* B_i at the Σ3(111)[11̄0] STGB in bcc Mo, areal density of 1 B per 0.17 nm² of interface, extension normal to the interface at 0 K, in-plane cell vectors frozen, 30-site bicrystal, minimum width 4.5 Å, interfaces 14 Å apart, strain relative to the B-free bicrystal length, tensile stress positive: RPBE normal stress at 16.5% strain 29.9 GPa, normal stress at 18% strain 21.3 GPa